GaY<sub>3</sub>MgSi (I4/mmm)
functional: HSE06
bulk modulus: 60 GPa

Ta<sub>2</sub>SiGe (Amm2)
functional: PBEsol
bulk modulus: 189 GPa

CdIn2SiO6 (R-3)
functional: PBEsol
bulk modulus: 158 GPa

Ga<sub>9</sub>NAs<sub>8</sub> (P31m)
functional: GFN1-xTB (tight binding)
bulk modulus: 59 GPa